Calculated properties

Calculations on rhombohedral Na2CoGaO4 (space group #166) with r2SCAN+U shifted to the HSE06 gap yield a refractive index at 589 nm (E ⊥ c) of 2.07 and a refractive index along the c axis at 589 nm of 1.87.